DFT results

| Formula | System | Method | Remark | Result |
|---|---|---|---|---|
| clean silver (111) surface | ordered monolayer of the sulfonic acid C6H6O3S (R-SO3H → RSO3* + ½ H2, R = phenyl), coverage 3.47 molecules nm⁻², 1 per surface cell | optB88-vdW on rev-vdW-DF2 geometries | not checked against measurements | reaction energy per molecule (from the uncoated surface and the gas, negative if favourable) -1.26 eV |
| the reaction SiH3N(CH3)2* → SiH2N(CH3)2* + H* on Ni-terminated δ-Ni2Si(100) (axes b < a < c) precovered with 5.7 Cl per nm² | 1.05 nm² cell | optB88-vdW//rev-vdW-DF2 | the same calculation in rev-vdW-DF2 missed its lab check on clean surfaces' barriers; the layer rearranges into a higher form than its reference, and a lower one may exist | energy of the transition state relative to the gas-phase reactant -1.70 eV; energy of the transition state less that on the clean surface, both relative to the gas 0.28 eV |
| a-InGaZnO$_4$ cooled at a rate of 3 × 10¹² K/s | nearest metal to an H on metal at an O vacancy holding one H (charge -1; with two electrons trapped on metals) | r²SCAN | such values missed their lab check; a learned potential made the glass; most sites may ionize in a larger cell; some sites include a lasting rearrangement of the glass; most sites are probably less stable than at charge +1 | size of the quadrupole coupling C_Q of ⁷¹Ga (mean over 7 sites where that is Ga) 22.8 MHz; size of the quadrupole coupling C_Q of ⁷¹Ga (lowest of 7 sites where that is Ga) 12.2 MHz; size of the quadrupole coupling C_Q of ⁷¹Ga (highest of 7 sites where that is Ga) 31.0 MHz; scatter (1σ) of the size of the quadrupole coupling C_Q of ⁷¹Ga (over 7 sites where that is Ga) 6.5 MHz |
| bare (10$\bar{1}$0) surface of GaN | ordered monolayer of the amine C6H7N (R-NH2 → RNH2*, R = phenyl), coverage 2.43 molecules nm⁻², 2 per surface cell | optB88-vdW on rev-vdW-DF2 geometries | not checked against measurements; protons moved, so the layer isn't quite the equation's product | reaction energy per molecule (from the uncoated surface and the gas, negative if favourable) -2.68 eV |
| amorphous InGaZnO_x (In/Ga/Zn molar ratio 5/1/6) | Zn atom (bonded to 4 O at 1.89 to 2.14 Å), quenched structure 6, no defects | LAK on r2SCAN geometries | such values missed their lab check; a learned potential made the glass | quadrupole coupling C_Q of ⁶⁷Zn -27.2 MHz |
| amorphous In-Ga-Zn oxide (In:Ga:Zn = 2:1:3) | Ga atom (bonded to 4 O; 2.90 Å from the defect) at an O vacancy (charge +2; the missing O was bonded to 2 In and 1 Zn; nearest metals In at 2.3 Å, In at 2.5 Å, Zn at 2.8 Å, Ga at 2.9 Å and Ga at 3.0 Å) | r²SCAN | not checked against measurements; a learned potential made the glass; without the cell's charged background, about 0.2 eV higher per unit of positive charge; with the core hole its sign may differ | initial-state Ga 1s binding-energy shift (relative to its element's mean in the defect-free film) 0.07 eV; initial-state Ga 1s binding-energy shift (relative to the same atom without the defect) -0.22 eV |
| near-interface V_O plus F for Al$_2$O$_3$ on As-terminated In$_{0.5}$Ga$_{0.5}$As(001) | located 2.8 Å into the amorphous Al$_2$O$_3$ film from interface 1, the upper As-terminated (001) In$_{0.5}$Ga$_{0.5}$As surface | HISS | one site in one model; not checked against measurements | binding energy (positive if bound) relative to a free F atom (Fermi level at the VBM of In0.5Ga0.5As) 6.55 eV; binding energy (positive if bound) relative to a free F atom (Fermi level at mid-gap of In0.5Ga0.5As) 6.13 eV; binding energy (positive if bound) relative to a free F atom (Fermi level at the CBM of In0.5Ga0.5As) 5.71 eV |
| aqueous conversion of [Cr(C3H3O4)(H2O)4]²⁺ (octahedral, quartet, ligand bound by 2 carboxyl O, protonated at carboxyl O) to [Cr(C3H3O4)(H2O)5]²⁺ (octahedral, quartet, ligand bound by 1 carboxyl O, protonated at carboxyl O) | balanced by liquid water; ligand, in any protonation state: malonate | ωB97M-V/SMD//B3LYP-D4 with no outer waters | not checked against measurements | standard Gibbs energy change at 25 °C -1.9 kJ/mol |